DFT results

Formula & System & Theory & Remark & Result \\
\hline
bond scission in adsorbed AlH$_3$(N(CH$_3$)$_3$) yielding the adsorbates AlH$_3$ and N(CH$_3$)$_3$ on the Cu(111) facet & - & rev-vdW-DF2 & this method puts whole depositions too far uphill & reaction energy E$_{rxn}$, non-interacting separate adsorbates 0.35 eV \\
the reaction CCHC(O)CCHC* → CCHC(C)O* + CHC* on Mo(110) & - & rev-vdW-DF2 & not checked against measurements & reaction energy E$_{rxn}$, non-interacting separate adsorbates -0.56 eV \\
α-cristobalite SiO$_2$(101) terminated by 4.9 non-geminal single silanol groups per nm² & reaction O-H* + O-HfCl3* → (O)2HfCl2* + HCl (later ligand exchange; following O-H* + HfCl4 → O-HfCl3* + HCl; the grafted Hf is bonded to one O and one OH of the surface), 1.63 nm² cell & rev-vdW-DF2//r²SCAN+rVV10 & not checked against measurements & energy change of reaction, final state = separated products 0.63 eV; ΔE$_{rxn}$ (adsorbed products, before desorption) 0.48 eV; E$_{des}$ of the gaseous product 0.15 eV \\
decomposition of adsorbed Mo(NH$_3$)Cl$_2$ to adsorbed MoCl$_2$ and NH$_3$ over the Mo/N-terminated (001) surface of β-Mo$_2$N & - & RPBE//rev-vdW-DF2 & this method puts whole depositions too far uphill; the program warned about an electronic state & reaction energy E$_{rxn}$, non-interacting separate adsorbates 0.10 eV \\
OH-terminated amorphous Ta$_2$O$_5$ (4.7 OH nm⁻²) & reaction Hf(NMe2)4 → Hf(NMe2)3* + NMe2* (Hf(NMe2)4 = tetrakis(dimethylamido)hafnium), 1.27 nm² cell & rev-vdW-DF2//r²SCAN+rVV10 & not checked against measurements; one patch of a glass that a learned potential made; the slab has a lower form & final-state energy with products adsorbed, relative to reactants at infinite separation -1.76 eV \\
the reaction Rh(CH2CHCCH2)* → Rh* + CH2CHCCH2* on Rh(111) & - & RPBE//rev-vdW-DF2 & this method puts whole depositions too far uphill & reaction energy E$_{rxn}$, non-interacting separate adsorbates 0.15 eV \\
F-terminated Si$_{0.5}$Ge$_{0.5}$(100)-(2×1) surface with one F per dimer atom & etch step F(g) → F (on its neighbour Si), with the surface's Si-Si parted (the first reaction of F• near the Ge-Si dimer bond of (*Ge)2(*SiF)GeF), 1.22 nm² cell & rev-vdW-DF2//r²SCAN+rVV10 & not checked against measurements; a structure isn't fully relaxed; its electronic state is in doubt; one random arrangement of the alloy & reaction energy referenced to the separated reactants -3.99 eV \\
otherwise clean Si(001)-2×1 & reaction PH* → P* + H* (decomposition of an adsorbed fragment; the group's H moves to a surface Si atom that is bonded to its site) bridging neighbouring atoms of two dimers in one row (Si and Si), 2.36 nm² cell & r²SCAN+rVV10 & not checked against measurements; a state with two lone dangling bonds may have a lower, spin-polarized form; other bonds change too; the path was followed in a higher electronic state; the surface rearranged as it relaxed & Δ$_r$E -1.09 eV \\
dissociation of SiH$_2$OCH(CH$_2$N(CH$_3$)$_2$)(CH$_3$)* into dmap* and SiH$_2$* on the Si-terminated NiSi$_2$(111) surface & dmap: 1-dimethylamino-2-propoxide & r²SCAN+rVV10//rev-vdW-DF2 & not checked against measurements & reaction energy E$_{rxn}$, non-interacting separate adsorbates -0.09 eV \\
amorphous carbon-doped silicon oxide (SiCOH) with a methyl/Si molar ratio of one third (represented by Si$_{30}$C$_{10}$O$_{55}$H$_{30}$) & reaction Si-O + HCl → Si-Cl + H-O of one molecule with one Si-O bond, at one 1.62 Å bond picked as typical, with the attacked Si bonded to 4 O, and the leaving O to 2 Si at an angle of 132° to the bond & rev-vdW-DF2 on r²SCAN+rVV10 geometries & the same calculation in r2SCAN+rVV10 missed its lab check on reaction energies; the glass is a bond-switching model & reaction energy relative to the gas-phase molecule and the pristine glass (negative = exothermic) 0.61 eV \\
SiFI$_2$(a) → SiFI(a) + I(a) on the Si-terminated (10$\bar{1}$2) face of TaSi$_2$ & - & optB88-vdW//rev-vdW-DF2 & not checked against measurements; the surface itself rearranges & reaction energy E$_{rxn}$, non-interacting separate adsorbates -0.28 eV \\
CH$_3$CH(CH$_3$)OH* → CH$_3$CH(CH$_2$)OH* + H* on Ir(111) & - & rev-vdW-DF2 & not checked against measurements & reaction energy E$_{rxn}$, non-interacting separate adsorbates -0.21 eV \\
the reaction AlHI* → AlH* + I* on Al/Co-terminated CoAl(110) & - & RPBE//rev-vdW-DF2 & this method puts whole depositions too far uphill & reaction energy E$_{rxn}$, non-interacting separate adsorbates 0.19 eV \\
reaction Ti(CH3CH(CH2)O)(CH3CH(CH3)O)* → Ti(CH3CH(CH3)O)* + CH3CH(CH2)O* on Si/Ti-terminated C54-TiSi2(131) (axes a < b < c) & - & optB88-vdW//rev-vdW-DF2 & this method puts whole depositions too far uphill & reaction energy E$_{rxn}$, non-interacting separate adsorbates 0.93 eV \\
adsorbate-free amorphous HfO$_2$ & etch step *OH + *OH → *O + H2O(g) (H2O forming from OH and a neighbouring OH; once the site has reacted with 2 HF), 1.19 nm² cell & ωB97M-V//r²SCAN+rVV10 & not checked against measurements; one patch of a glass that a learned potential made; the initial surface may have a lower form & reaction energy with the separated products as the final state 2.15 eV; surface reaction energy before product desorption 1.05 eV \\
CHNH$_2$(a) → CNH$_2$(a) + H(a) on the Al-terminated (100) face of RuAl & - & rev-vdW-DF2 & not checked against measurements & reaction energy E$_{rxn}$, non-interacting separate adsorbates 0.56 eV \\